DFT results

We ran HSE06-D3(BJ)//r²SCAN+rVV10 on the etch step (*Si)SiBr3 + Br2(g) → *SiBr + SiBr4(g) (Br2 breaking the last Si-Si back bond) on Si(111) with one H bonded to every outermost Si atom (surface unit cell of 1.15 nm²) (remark: not checked against measurements) and found that its pre-reaction adsorption energy, negative for a bound state is -0.43 eV, its energy of the separated products relative to the separated reactants is -2.10 eV, its reaction energy with products still adsorbed, relative to the separated reactants is -2.56 eV and its E_des(product) is 0.46 eV.
We ran r²SCAN+rVV10 on an adatom of Pt on free-standing monolayer arsenene (buckled honeycomb) (remark: the same atoms are lower as another defect; such values missed their lab check) and found that its transition level ε(0/−) measured from the VBM is 1.55 eV, its transition level ε(0/−) measured down from the CBM is 0.37 eV and its (0/-1) transition level referenced to vacuum is -4.12 eV.
When gaseous FeBr(CO)2 (name: bromodicarbonyliron) is calculated with ωB97M-V without VV10//ωB97X-D3(BJ) (remark: not checked against measurements; a ground state's spin is unsure), the mean static electronic polarizability ⟨α⟩ is 13.0 Å³.
We ran rev-vdW-DF2 on CH3N(C)CH2CNCH2/Ni(111) (remark: this method missed its lab check) and found that its E_form (ref. CH4(g), NH3(g), H2(g)) is 5.92 eV.
We ran r²SCAN+rVV10 on octafluorocyclobutane adsorbed on bare CoSi2(111), ending in a Si-Co-Si trilayer (adsorbed without dissociation, 0.91/nm²) and found that its net atoms-in-molecules (Bader) charge on the adsorbate is -0.06 e and its adsorbate-induced work function change is -0.09 eV.
We ran RPBE//rev-vdW-DF2 on the surface reaction cyclo[CH2CHCHCHCHCH](ads) → C6H6(ads) + H(ads) on Rh(211) (remark: not checked against measurements) and found that its ΔE of reaction with adsorbates at infinite separation is -0.49 eV.
We ran rev-vdW-DF2//r²SCAN+rVV10 on the reaction Zn* + 2 F* + 2 H(Me2amd)(g) → Zn vacancy + Zn(Me2amd)2(g) + 2 HF(g) (Me2amd = N,N'-dimethylacetamidinate) at a top Zn atom (originally bonded to 5 F) on ZnF2(110) (surface unit cell of 1.65 nm²) (remark: r2SCAN+rVV10 missed its lab check on which materials etch) and found that its overall ΔE per removed atom is 3.15 eV.
We ran ωB97M-V//ωB97X-D3(BJ) on the gas-phase dissociation NiF(dmap)⁺ → Ni(dmap) + F⁺ (dmap: 1-dimethylamino-2-propoxo) (remark: not checked against measurements) and found that its dissociation energy D_0 is 14.25 eV.
We ran r²SCAN with HSE06 band edges on C_i in rhombohedral Pb2ZrTiO6 in R3m, No. 160 (remark: a lower state may be missing; such peaks were too low in GaN) and found that its emission peak energy for radiative hole capture in charge state -2 is 1.76 eV.
We ran transition-state theory on optB88-vdW//r²SCAN+rVV10 on (dimethylamino)trimethylsilane adsorbed on clean Co(0001) (0.84 nm² surface unit cell) (remark: not checked against measurements) and found that its Arrhenius Ea for molecular desorption at 250 °C is 0.90 eV, its log10(k_des/s⁻¹) for molecular desorption at 150 °C is 7.7, its log10(k_des/s⁻¹) for molecular desorption at 250 °C is 9.8, its log10(k_des/s⁻¹) for molecular desorption at 350 °C is 11.1 and its log10(k_des/s⁻¹) for molecular desorption at 450 °C is 12.1.
When a Ga atom (bonded to 5 O; 3.90 Å from the defect) at an O vacancy holding one H (charge -1; as H on metal; the missing O was bonded to 3 Ga; nearest metals Ga at 1.7 Å, Ga at 1.9 Å, Ga at 2.3 Å, Ga at 3.4 Å and Ga at 3.6 Å) in amorphous Ga2O3 is calculated with r2SCAN (remark: not checked against measurements; a learned potential made the glass; metals trap two of the electrons, and in HSE06 such forms are almost never as stable as charge +1; without the cell's charged background, about 0.2 eV higher per unit of positive charge; with the core hole its sign may differ), the initial-state Ga 1s binding energy relative to the average for gallium in the defect-free film is 0.00 eV and the initial-state chemical shift of the Ga 1s XPS binding energy from the same atom's defect-free value is -0.10 eV.
When Nb_Al in AlAs is calculated with HSE06 (remark: less sure for a partly filled d or f shell), the transition level ε(+/0) measured from the VBM is 0.69 eV and the transition level ε(+/0) measured down from the CBM is 1.40 eV.
We ran rev-vdW-DF2 on the surface step cyclo[CH(SiH3)CHCHCHCH]* → (Cp)* + SiH3* on the Ru/Si-terminated CsCl-type RuSi(110) surface (remark: not checked against measurements) and found that its ΔE of reaction with adsorbates at infinite separation is 0.24 eV.
When the reaction N(surface) + 3 HCl(g) → 3 Cl(surface) + NH3(g) on initially bare GaN(10-10) with 1.0 N per nm² removed and 3 Cl put in place of each (surface unit cell of 0.99 nm²) is calculated with r²SCAN+rVV10 (remark: not checked against measurements), the average ΔE of reaction over the coverage range from zero to the present coverage is -4.65 eV.
We ran ωB97M-V/C-PCM//B3LYP-D4 on the GeH(GeH3)F-GeH3 + HO2⁻ reaction (aqueous Ge-Ge oxidation, cluster model of Ge) (3 extra explicit H2O, [etchant] = 1 M, multistep oxidation pathway) (remark: this method missed its lab check; ωB97M-V's barriers for Ge and SiGe are far above those from measured etch rates) and found that its largest free energy barrier at 25 °C measured from the reactants or any preceding minimum is 88.6 kJ mol⁻¹ and its log10 of the per-bond transition state theory rate in s⁻¹ at 25 °C in 1 M etchant is -2.7.
When V_S in free-standing single-layer SnS, puckered structure is calculated with r²SCAN+rVV10 (remark: not checked against measurements), the E_f (q = 0) vs. α-S is 2.28 eV, the neutral-state formation energy at the Sn-rich chemical potential limit is 1.51 eV and the neutral-state formation energy at the S-rich chemical potential limit is 2.28 eV.
When the metal with the most spin at interstitial H (charge 0; with a neutral H atom or a hole on O) in a-In-Ga-O (cation ratio In:Ga = 1:5) is calculated with LAK on r²SCAN geometries (remark: not checked against measurements; a learned potential made the glass; the isotropic part lacks core polarization; such forms are almost never the stable ones; most sites aren't minima in HSE06), the isotropic ⁶⁹Ga hyperfine coupling (mean over 5 sites where that is Ga) is -92.0 MHz, the isotropic ⁶⁹Ga hyperfine coupling (lowest of 5 sites where that is Ga) is -138 MHz, the isotropic ⁶⁹Ga hyperfine coupling (highest of 5 sites where that is Ga) is 16.0 MHz and the scatter (1σ) of the isotropic ⁶⁹Ga hyperfine coupling (over 5 sites where that is Ga) is 63.0 MHz.
When a 5-atom Al cluster on Cu(111) (unreacted with the surface) is calculated with r²SCAN+rVV10 (remark: this method missed its lab check; a larger cell may hold a lower, longer shape), the energy of the heaped or upright form less the flat-lying form is 0.65 eV.
We ran HSE06 on an O vacancy with extra NH, near the a-HfO2/a-In2O3 interface (in the amorphous In2O3, 2.4 Å away from interface 1) (remark: one site in one model; the passivant doesn't stay bonded at the defect; this method missed its lab check) and found that its isotropic hyperfine coupling constant A_iso of the 14N nucleus with the most spin density, charge state +4 is 19.5 MHz.
We ran HSE06 ΔSCF on r²SCAN geometries on an In atom (neighbours O at 2.10, 2.13, 2.15, 2.17, 2.27 and 2.62 Å; nearest metal Zn at 2.76 Å) in a-In-Zn-O (cation ratio In:Zn = 2:1) (quenched, defect-free, sample ID 1) (remark: not checked against measurements; a learned potential made the glass) and found that its EB(In 3d) − ⟨EB(In 3d, defect-free film)⟩ is -0.06 eV.
We ran CCSD(T)//ωB97X-D3(BJ) on the reaction ZrOI2(g) + e⁻ → ZrOI⁻(g) + I(g) (remark: not checked against measurements; includes a large, rough spin-orbit shift) and found that its thermodynamic threshold energy at 0 K is 1.87 eV.
We ran rev-vdW-DF2 on r²SCAN+rVV10 geometries on one iron atom on an unsupported 1T-PtS2 monolayer with two sulfur vacancies, one on each side, at the closest possible distance (remark: the same calculation in r2SCAN+rVV10 missed its lab check; the empty opening is metastable) and found that its ETS (through-sheet penetration, free atom = 0) is -3.47 eV and its energy relative to an adatom on the pristine sheet at the transition state for passing through is -1.17 eV.
We ran ωB97M-V//ωB97X-D3(BJ) on gaseous SbH(NEtMe) (name: (ethylmethylamido)hydridoantimony) (remark: not checked against measurements) and found that its electron affinity (adiabatic) is 1.16 eV.
When Al-terminated θ-CuAl2(110) roughened by 0.75 monolayer of its own atoms on random lattice sites (mean of 2 samples, cut with its top layer 1.35 Å above the next (Al) layer, termination variant 1, 163 Å² surface cell) is calculated with r2SCAN (remark: not checked against measurements), the share of surface-reflected electrons that conserve k∥ is 0.30 and the electron band-switching probability on reflection is 0.48.